First-principles data

Calculations on Y2BrF5 (P21/c) with r2SCAN yield a Young's modulus of 48 GPa.